## Fe4 Ni5 Pt4 (P-1, triclinic), cobalt at the nickel position (next to 4 Fe and 8 Ni), 1 out of 10
vdW-DF2 results
remark: doubtful: it includes the strain energy of another functional's geometry
substitution energy E_sub: 0.04 eV

## Zr6C5 (C2/m), B substituting for C (site 1 of 3), 1 in 15
PET-MAD-S 1.6 (machine-learned potential) results
substitution energy E_sub: 1.35 eV

## Ge2 O8 Sc1 Ta1 (I-4m2, tetragonal), nitrogen at the oxygen position (site 1 of 2), 1 out of 32
SOGGA results
remark: doubtful: it includes the strain energy of another functional's geometry
substitution energy E_sub: 4.85 eV

## AuAl7 (Fm-3m), In substituting for Al (next to 12 Al), 1 in 56
r2SCAN results
substitution energy E_sub: 0.99 eV

## In2 N1 Ni6 (Fm-3m, cubic), tin at the indium position, 1 out of 8
r2SCAN results
substitution energy E_sub: 0.11 eV

## MoSi2-type Ti2Pd (I4/mmm), Sr substituting for Ti, 1 in 18
PBEsol results
substitution energy E_sub: 3.11 eV

## ordered Cd0.75Zn0.25Te (Pm, monoclinic), bismuth at the cadmium position (site 1 of 3), 1 out of 12
HSE06 results
remark: doubtful
substitution energy E_sub: 2.65 eV

## Al1 Nb1 Pd2 (P4/mmm, tetragonal), germanium at the aluminum position, 1 out of 8
MS-B86bl results
remark: doubtful: it includes the strain energy of another functional's geometry
substitution energy E_sub: 1.34 eV

## B-type Sc2O3, copper at the scandium position (site 2 of 3), 1 out of 12
r²SCAN+D3(BJ) results
substitution energy E_sub: 8.77 eV

## B-Nb2O5 (C2/c, monoclinic), aluminum at the niobium position, 1 out of 8
r²SCAN+rVV10 results
remark: doubtful: it includes the strain energy of another functional's geometry
substitution energy E_sub: 4.47 eV

## Be2 Cs1 I5 (C2, monoclinic), sulfur at the iodine position (site 1 of 3), 1 out of 20
r2SCAN results
substitution energy E_sub: 1.34 eV

## Ti3Si5C8 (Cm), Al substituting for Si (site 5 of 5), 1 in 10
MACE-MPA-0+D3(BJ) (machine-learned potential) results
substitution energy E_sub: 0.88 eV

## Hf1 N6 Ti1 Zr4 (Pm, monoclinic), oxygen at the nitrogen position (next to 2 Ti and 4 Zr), 1 out of 12
MACE-MPA-0 (machine-learned potential) results
substitution energy E_sub: -1.69 eV

## Cu2 Hg1 Se1 Sn1 Te3 (Cm, monoclinic), bromine at the selenium position, 1 out of 4
PBEsol results
substitution energy E_sub: 0.18 eV

## Pt2 Sn3 (R-3c, rhombohedral), bismuth at the tin position, 1 out of 18
PET-OMAD-S (machine-learned potential) results
substitution energy E_sub: 0.51 eV

## ordered Si3.5Ge1.5C2 (P1, triclinic), nitrogen at the carbon position (site 1 of 4), 1 out of 8
BEEF-vdW results
remark: doubtful: it includes the strain energy of another functional's geometry
substitution energy E_sub: -0.49 eV

## wolframite-type InVO4 (P2/c, monoclinic), iron at the indium position, 1 out of 4
HSE06 results
substitution energy E_sub: 0.00 eV

## Sc2In3AlN6 (P31m), P substituting for N (next to 3 In and 1 Sc), 1 in 18
PET-OMat-S+D3(BJ) (machine-learned potential) results
substitution energy E_sub: 1.56 eV

## C1 Cr2 Si2 Y2 (C2/m, monoclinic), antimony at the silicon position, 1 out of 8
r2SCAN results
substitution energy E_sub: 0.72 eV

## CaPd4Al6 (P-6m2), Ni substituting for Pd (9-fold site), 1 in 12
HSE06 results
remark: doubtful: it includes the strain energy of another functional's geometry
substitution energy E_sub: 0.51 eV

## Pt1 Sr2 Zn7 (C222, orthorhombic), aluminum at the zinc position (site 4 of 5), 1 out of 21
MACE-MPA-0 (machine-learned potential) results
substitution energy E_sub: -0.10 eV

## Fe1 Ir4 (C2/m, monoclinic), copper at the iron position, 1 out of 6
PBEsol results
substitution energy E_sub: 0.59 eV

## Ca1 P1 (P-62m, hexagonal), tellurium at the phosphorus position (site 1 of 2), 1 out of 18
r2SCAN results
remark: doubtful
substitution energy E_sub: 0.59 eV

## Bi1 K2 Rb1 (P-6m2, hexagonal), barium at the potassium position (next to 3 Bi and 6 K), 1 out of 12
r2SCAN results
remark: doubtful
substitution energy E_sub: -0.38 eV

## B2 Cu1 Ir5 Mg2 (P4/mbm, tetragonal), zinc at the iridium position (4-fold site), 1 out of 20
optPBE-vdW results
remark: doubtful
substitution energy E_sub: 0.83 eV

## La5Y3S8 (R-3m), Ba substituting for La (site 1 of 3), 1 in 10
HSE06 results
substitution energy E_sub: 0.84 eV

## S4 Sn3 Te4 Ti1 (C2, monoclinic), bismuth at the tin position (next to 2 S and 4 Te), 1 out of 6
MACE-MPA-0 (machine-learned potential) results
substitution energy E_sub: 0.23 eV

## Al2 Ga2 Sr3 (C2/m, monoclinic), thallium at the aluminum position, 1 out of 8
r²SCAN+rVV10 results
substitution energy E_sub: -0.08 eV

## BGO (Bi4Ge3O12), titanium at the bismuth position, 1 out of 8
PBEsol results
substitution energy E_sub: -2.40 eV

## O4 Sn3 (P21/c, monoclinic), iridium at the tin position (6-fold site), 1 out of 12
MACE-MPA-0 (machine-learned potential) results
remark: doubtful: it includes the strain energy of another functional's geometry
substitution energy E_sub: 3.49 eV

## Co1 In2 Ti6 (P-62m, hexagonal), tin at the indium position, 1 out of 6
SOGGA11 results
substitution energy E_sub: -1.03 eV

## Al1 C1 Ti3 (Pm-3m, cubic), lead at the aluminum position, 1 out of 8
r2SCAN results
substitution energy E_sub: 0.68 eV